DFT results

Calculations on a Si atom (bonded to O and 3 C) of intact adsorbed SiMe3(OH) on pristine Mo(110) (areal coverage of 0.89 per square nanometer) with r²SCAN+rVV10 yield a Si–O bond length of 1.71 Å, a shortest Si–C bond length of 1.85 Å, a max. Si-C bond distance of 1.86 Å and a z − z(top heavy atom of the adsorbate-free surface) of 3.8 Å.